Computed values

amorphous In-Ga oxide (In:Ga = 3:1), In atom (bonded to 6 O at 2.08 to 2.34 Å) (the higher in coupling of 2 such), defect-free, quenched sample 4 / LAK on r2SCAN geometries (remark: such values missed their lab check, which had only other elements; a learned potential made the glass) / QCC C_Q for In-115: 155 MHz
rearranged form of amorphous SiO2 with OH, then modified (added HF: 0.7 per nm²), recoil ejection of F from the surface, F atom 1.47 Å below the topmost atom, with 1 F-Si bond to the surface, recoil along the outward surface normal, 1.45 nm² cell, 0 K / r2SCAN molecular dynamics (remark: not checked against measurements; a learned potential made the glass) / threshold recoil energy: 8.71 eV / ratio of threshold recoil energy to frozen-atom removal energy: 1.23
oxygen interstitial near the heterointerface of an amorphous HfO2 film on amorphous InGaZnO4, 0.5 Å into the amorphous HfO2 from interface 1, bonded to 1 O + 1 Zn at charge +2, bonded to 1 Hf + 1 In + 1 Zn at charge -2 / hybrid DFT (HSE06) (remark: one site in one model; its depth differs with its charge; this method missed its lab check) / (+1/0) charge transition level above the a-InGaZnO4 VBM: 1.02 eV / separation between the amorphous InGaZnO4 conduction-band edge and the +1/0 trap level, E_C − E_t: 1.60 eV / (+1/0) charge transition level above the a-HfO2 VBM: 0.75 eV / separation between the amorphous HfO2 conduction-band edge and the +1/0 trap level, E_C − E_t: 4.81 eV
polar o-ZrO2 with 6.25% of the cations replaced by Ce, in-plane lattice fixed to the polar phase's (001) plane at -3% biaxial strain, most stable orientation of this phase, one Zr30Ce2O64 special quasirandom structure / r2SCAN+rVV10 / Q_Bader(Ce), mean: 2.41 e / Q_Bader(Zr), mean: 2.69 e / Q_Bader(O), mean: -1.33 e
α-Ga2O3 (R-3c), N on O's site, charge -1, no free-carrier scattering, averaged over directions / r2SCAN + T-matrix and Boltzmann transport (remark: this method missed its lab check on dopants that give free carriers; the defect's scattering is probably a little low) / defect concentration for a 10% reduction in lattice thermal conductivity at 300 K: 5.2e+20 per cm³
hcp Ru (P63/mmc), O migration by the interstitial mechanism, path: the lowest for long-range travel along one line / DFT-PBEsol (remark: a rival form or path lies close; this method missed its lab check) / E_m(ΔV/V_0 = -1.5%, hydrostatic strain): 1.067 eV / E_m(ΔV/V_0 = +1.5%, hydrostatic strain): 1.055 eV / diffusion barrier at -2% equibiaxial strain in the (001) plane: 1.751 eV / diffusion barrier at +2% equibiaxial strain in the (001) plane: 0.528 eV / E_m under [100] uniaxial stress at -1% strain: 1.175 eV / E_m under [100] uniaxial stress at +1% strain: 0.948 eV
4H-SiC (P63mc), interstitial Ag, net spin 1 μB at charge +2 and 0 μB at charge +1, in a metastable form at charge +1 / HSE06 + one-dimensional multiphonon theory (remark: from an extrapolated curve; such values missed their lab check badly, and real capture can be far faster) / direct nonradiative multiphonon hole capture cross section at T = 300 K, initial charge state +1: 7e-18 cm² / direct nonradiative multiphonon hole capture cross section at T = 150 K, initial charge state +1: 1.1e-18 cm² / direct nonradiative multiphonon hole capture cross section at T = 450 K, initial charge state +1: 1.8e-17 cm² / hole trapping coefficient at 300 K via direct multiphonon emission, trap charge state +1 prior to capture: 6.4e-11 cm³/s / thermal activation energy of σ_p near 300 K, hole capture by the defect in charge state +1: 0.06 eV
a-InGaZnO4 at a low density of 4.75 g/cm³, O atom (bonded to 1 In, 1 Ga and 1 Zn; 3.28 Å from the defect) at interstitial H (charge -1; as H on metal; nearest metals In at 1.7 Å, In at 3.0 Å, Ga at 3.2 Å, In at 3.3 Å and Zn at 3.6 Å) / LAK on r2SCAN geometries (remark: such values missed their lab check; a learned potential made the glass; usually not the lowest form at this charge) / ¹⁷O quadrupole coupling C_Q (eQV_zz/h): 5.00 MHz
anatase titanium dioxide, Cl interstitial (Cl_i) / r2SCAN with HSE06 band edges (remark: a lower state may be missing; the host's gap is unsure) / (3+/+) CTL above the VBM: 1.71 eV / (3+/+) CTL below the CBM: 1.92 eV / (+/−) CTL above the VBM: 2.21 eV / (+/−) CTL below the CBM: 1.42 eV
SiO2 on Si0.75Ge0.25(110) strained to Si, Si atom (bonded to 1 H at 1.49 Å and 3 Si at 2.28 to 2.33 Å; bonded to the added H; 1.0 Å into the Si0.75Ge0.25 from the interface) at interstitial H (charge -1; at the interface) in a stack / r2SCAN ΔSCF on HSE06 geometries (remark: atoms' shifts narrowly missed their lab check; one small model of the interface; the frozen core made Si's shifts 12% too large in test molecules) / Si 2p XPS chemical shift relative to the average binding energy inside defect-free Si0.75Ge0.25: -0.80 eV
α-Al2O3 (R-3c), Se on O's site, net spin 1 μB at charge +3 and 0 μB at charge +2, in a metastable form at charge +3 and +2 / DD-r2SCAN (remark: one charge is never the lowest (negative U)) / (3+/2+) CTL above the VBM: 3.58 eV / (3+/2+) CTL below the CBM: 6.56 eV
ZrB2 (zirconium diboride) (P6/mmm), (0001) cleavage, AlB2 structure, interlayer spacing of 1.78 Å at the cleavage plane before separation, one face Zr-terminated and the other B-terminated / PBEsol on rescaled r2SCAN geometries (remark: not checked against measurements; may be of another magnetic state) / relaxed work of separation W_sep in the 1×1 surface cell (both surfaces combined): 8.38 J m-2 / unrelaxed work of separation (both surfaces combined): 8.59 J m-2 / ideal cleavage strength (rigid separation, estimated at the opening where the r2SCAN stress peaks): 49.6 GPa
free pair of neutral lithium and neon atoms, lowest-energy electronic solution found, head-on encounter, energy as E_CM / scalar-relativistic CCSD(T) (remark: not checked against measurements) / apsis of the collision at 1 eV: 1.461 Å / apsis of the collision at 3 eV: 1.228 Å / apsis of the collision at 10 eV: 0.990 Å / apsis of the collision at 30 eV: 0.777 Å / apsis of the collision at 100 eV: 0.526 Å / apsis of the collision at 300 eV: 0.3117 Å
Pd at the coincidence interface of Cu(111) with Ru(0001), one solute atom per 0.72 nm², matched at 13:12 surface cells, rotated by 16.1°, Ru strained by -2.7% and -2.7% / DFT-PBEsol (remark: the same calculation in r2SCAN missed its lab check; an idealized interface, with no sites tried inside the Ru; the conductor would break within itself first) / solute-induced change in the work of separation per solute atom in the Rice-Wang model, solute on the Ru side after fracture (negative = embrittling): 0.72 eV
gaseous Co(SiH3)⁺, quartet, cation of: (silyl)cobalt / B2GP-PLYP-D3(BJ)//ωB97X-D3(BJ) (remark: the doublet is spin-contaminated, so the true gap may differ much) / ΔE_el(quartet → doublet): 0.17 eV
gas-phase reaction SiCl3OCH(CH2N(CH3)2)(CH3) → CH3N(CH3)CH2CHCH2 + SiCl3OH / PBE0-D3(BJ) (remark: the same calculation in ωB97M-V missed its lab check on main-group barriers) / Eyring activation enthalpy at 298 K (single step): 223.5 kJ mol⁻¹ / S(TS) − S(reactants) at 298 K and 1 bar, single step: 6 J/(mol K)
amorphous Si3N4 with 4.3 × 10¹⁴ F/cm² and 4.3 × 10¹⁴ NH/cm², reaction RuO4 → RuO3* + O* (with further changes of bonds, opening one of the surface's Si-N bonds), simulation cell cross-section 1.16 nm² / HSE06-D3(BJ)//r2SCAN+rVV10 (remark: not checked against measurements; its edge-sharing tetrahedra may be unusually reactive; one patch of a glass that a learned potential made; the slab has a lower form) / reaction energy from the separated reactants to the adsorbed products: -2.26 eV
Pd13Ga5 (C2/m), r2SCAN structure, axes b < c < a / HSE06 + Boltzmann transport with a constant relaxation time (remark: the same calculation in r2SCAN missed its lab check on Hall coefficients for a constant mean free path) / ordinary R_H at 295 K (low-field limit, directional average, negative if electron-like): -1.61 ×10⁻¹⁰ m³/C
Pd (palladium) (Fm-3m), In solute atom at the (111) surface, stepped (557) surface, no reconstruction, close-packed A steps, one topmost-layer Pd in the middle of the 13.4 Å wide terrace replaced by In every 8.2 Å along the step direction / DFT-PBEsol (remark: converged only to about 0.04 eV) / work function change relative to the clean surface: -0.07 eV
Ce-doped monoclinic HfO2 (P21/c) with 12.5% of cation sites substituted, zero stress, one Hf28Ce4O64 special quasirandom structure (SQS) / DFT-PBEsol (remark: not checked against measurements) / average ion-clamped dielectric constant ε_∞: 5.26
gaseous ReCl2, name: rhenium dichloride / ωB97X-D3(BJ) / harmonic frequency 1 of 4 (lowest to highest): 58 1/cm / harmonic frequency 2 of 4 (lowest to highest): 60 1/cm / harmonic frequency 3 of 4 (lowest to highest): 377 1/cm / harmonic frequency 4 of 4 (lowest to highest): 394 1/cm
aqueous conversion of [Ga(C2H4NO2)(H2O)4]²⁺ (octahedral, singlet, ligand bound by 1 O on N and 1 carbonyl O, protonated at amide N) to [Ga(C2H5NO2)(OH)(H2O)4]²⁺ (octahedral, singlet, ligand bound by 1 carbonyl O, protonated at O on N and amide N), balanced by liquid water; ligand, in any protonation state: acetohydroxamate / LC-ωPBE-D3(BJ)/SMD//B3LYP-D4 with no outer waters (remark: not checked against measurements) / standard-state Gibbs free energy change (25 °C): 33.9 kJ mol⁻¹
wurtzite GaN doped with 8.33% Fe on the cation sites, zero stress, one Ga44Fe4N48 special quasirandom structure (SQS) / r2SCAN+rVV10 (remark: not checked against measurements) / √(C_33^D/ρ): 8.07 km s⁻¹
TiCl4 adsorbed on the clean m-WO3(001) surface, adsorbed without dissociation, 0.92/nm² / RPBE-D3//r2SCAN+rVV10 (remark: not checked against measurements) / adsorption energy, negative when adsorption is favourable: -0.50 eV